1. gallium monoarsenide, -0.75% biaxial strain in the (110) plane: PBE E_strained − E_unstrained 1.282 meV/atom, mean in-plane stress σ∥ (positive = tensile) -1.044 GPa
2. W2TiVO8 (tungsten titanium vanadium oxide) (Pmmm, #47), +3% biaxial strain in the (001) plane: PBE (remark: doubtful) unit cell dimension a 2.910 Å, unit cell dimension b 6.897 Å, cell parameter along the c axis 6.808 Å, calculated density 7.225 g/cm3, mean nearest-neighbour distance 2.000 Å, shortest Ti–X distance (X in the first shell) 2.000 Å
3. copper scandium oxide (P63/mmc, #194), on the lattice of CuInO2: MACE-MPA-0 (machine-learned potential) bulk modulus B0 85 GPa
4. ordered ZnS0.5Se0.5 (P-4m2, #115), +1.5% biaxial strain in the (110) plane: WC directionally averaged hole effective mass (harmonic mean) 0.264 m0
5. V2Cd10Al3 (Pnnm): PBE formation energy from the elements 0.21 eV/atom
6. ordered Cd0.5Hg0.5S (R3m, #160): PET-OMAD-S (machine-learned potential) lowest zone-center optical phonon frequency (negative if imaginary) 30.22 cm-1
7. MnCo2Ni intermetallic (Pmm2, #25): PBEsol (remark: doubtful: it includes the strain energy of another functional's geometry) formation energy from the elements 0.08 eV/atom
8. FeMnSSe (R3m, #160), on the lattice of MgMnSSe: PBEsol mean nearest-neighbour distance 2.585 Å, average nearest-neighbor distance at the 6-coordinate Fe site 2.613 Å